First-principles data

r2SCAN predicts that Al3 Ga4 In1 Sb8 in #160 (remark: doubtful: it includes the strain energy of another functional's geometry) has an energy of mixing from GaAlSb2 and GaInSb2 in the R3m structure of 2.508 meV/atom.